Calculated properties

According to r2SCAN, the (110) surface of zinc-blende AlP (F-43m) (9.7 Å film) (remark: doubtful: it includes the strain energy of another functional's geometry) has a specific surface energy of 1.05 J/m².

According to PBEsol, a PtPdTe$_4$(001) slab (P2$_1$/c) (13.3-Å-thick slab) has a specific surface energy of 0.40 J/m².

At the PBE level, an YAlGe(100) slab (Cmcm) (6.1-Å-thick slab) shows a specific surface energy of 1.16 J/m².

At the LDA level, an ordered Al$_{0.25}$Ga$_{0.75}$N(010) slab (Cm) (6.3-Å-thick slab) (remark: doubtful: it includes the strain energy of another functional's geometry) shows a specific surface energy of 2.24 J/m².

At the PBE level, the (001) surface of SnGeO4 (I41/a) (10.9 Å film) shows a specific surface energy of 0.43 J/m².

According to MACE-MPA-0 (machine-learned potential), an InAlO$_3$(11$\bar{2}$0) slab (R3m) (8.2-Å-thick slab) has a specific surface energy of 1.12 J/m².

At the LDA level, a Sn$_2$Si$_3$C$_2$Ge$_3$(11$\bar{2}$0) slab (R3m) (3.7-Å-thick slab) shows a specific surface energy of 0.60 J/m².

At the WC level, a L12 Fe$_3$Ga(111) slab (8.3-Å-thick slab) (remark: doubtful: it includes the strain energy of another functional's geometry) shows a specific surface energy of 2.17 J/m².

According to PBEsol, the (100) surface of D022 TiAl3 (I4/mmm) (5.7 Å film) has a specific surface energy of 1.99 J/m².

At the PBEsol level, the (11-20) surface of MgZnO2 (R-3m) (6.1 Å film) (remark: doubtful: it includes the strain energy of another functional's geometry) shows a specific surface energy of 2.11 J/m².

According to PBE, a RuAl$_2$(110) slab (I4/mmm) (13.4-Å-thick slab) has a specific surface energy of 1.73 J/m².

At the MACE-MPA-0 (machine-learned potential) level, a LiCd(10$\bar{1}$0) slab (R$\bar{3}$m) (4.3-Å-thick slab) shows a specific surface energy of 0.54 J/m².

According to PBE, an AlTaO$_4$(100) slab (C2/m) (11.6-Å-thick slab) (remark: doubtful: it includes the strain energy of another functional's geometry) has a specific surface energy of 1.40 J/m².

At the r2SCAN level, a C49 HfSi$_2$(001) slab (9.1-Å-thick slab) (remark: doubtful: it includes the strain energy of another functional's geometry) shows a specific surface energy of 1.57 J/m².

According to SevenNet-0 (machine-learned potential), a beta-GaAlO$_3$(001) slab (16.7-Å-thick slab) has a specific surface energy of 1.08 J/m².

According to CHGNet 0.3.0 (machine-learned potential), a Cu(001) slab (14.3-Å-thick slab) has a specific surface energy of 1.02 J/m². When Cu (Fm-3m) is measured, the mean surface energy is 1.65 J/m².

At the SevenNet-0 (machine-learned potential) level, the (100) surface of monoclinic InGaO3 (C2/m) (12.7 Å film) shows a specific surface energy of 0.37 J/m².

According to PBEsol, a Cd$_2$Zn$_2$Se$_3$Te(010) slab (Cm) (6.3-Å-thick slab) has a specific surface energy of 0.28 J/m².

According to PET-OMat-S (machine-learned potential), a Sc$_2$S$_3$(010) slab (C2/m) (5.5-Å-thick slab) has a specific surface energy of 0.53 J/m².

According to PBEsol, a chalcopyrite AgGaSe$_2$(110) slab (I$\bar{4}$2d) (6.4-Å-thick slab) has a specific surface energy of 0.38 J/m².

At the PBEsol level, the (101) surface of ThCr2Si2-type BaRu2As2 (I4/mmm) (3.9 Å film) shows a specific surface energy of 1.39 J/m².

According to PBEsol, a GeSn$_2$N$_4$(010) slab (P2$_1$/m) (5.0-Å-thick slab) has a specific surface energy of 1.77 J/m².

At the PBE level, a SrMgF$_4$(010) slab (Cmc2$_1$) (7.4-Å-thick slab) shows a specific surface energy of 0.34 J/m².

At the PBEsol level, a BaSeS(010) slab (Cc) (7.2-Å-thick slab) shows a specific surface energy of 0.60 J/m².

According to PBE, a ZnTe(110) slab (13.0-Å-thick slab) (remark: doubtful: it includes the strain energy of another functional's geometry) has a specific surface energy of 0.31 J/m². Measurements on it find a surface energy of 0.56 J/m² ((110) face, fracture energy, fracture experiments).

At the PET-OMAD-S+D3(BJ) (machine-learned potential) level, a MgPbO$_2$(100) slab (P4/nmm) (8.0-Å-thick slab) shows a specific surface energy of 1.41 J/m².

At the r2SCAN level, a Ba(111) slab (Fm$\bar{3}$m) (14.3-Å-thick slab) shows a specific surface energy of 0.32 J/m².

At the PBE level, an α-quartz SiO$_2$(0001) slab (P3$_2$21) (7.3-Å-thick slab) (remark: doubtful: it includes the strain energy of another functional's geometry) shows a specific surface energy of 2.19 J/m². In the lab, SiO2 (quartz, P3121) shows a mean surface energy of 0.78 J/m² (powder).

At the r2SCAN level, a beta-HgS(110) slab (F$\bar{4}$3m) (10.4-Å-thick slab) (remark: doubtful: it includes the strain energy of another functional's geometry) shows a specific surface energy of 0.26 J/m².

At the PBE level, a Hf$_2$N$_2$S(11$\bar{2}$0) slab (P6$_3$/mmc) (7.2-Å-thick slab) shows a specific surface energy of 1.38 J/m².

According to MACE-MPA-0+D3(BJ) (machine-learned potential), an Al$_4$GeO$_8$(001) slab (C2/m) (22.7-Å-thick slab) has a specific surface energy of 1.64 J/m².

At the MACE-MPA-0+D3(BJ) (machine-learned potential) level, an ordered Ga$_{0.5}$Al$_{0.5}$P(100) slab (Pmn2$_1$) (3.8-Å-thick slab) shows a specific surface energy of 0.93 J/m².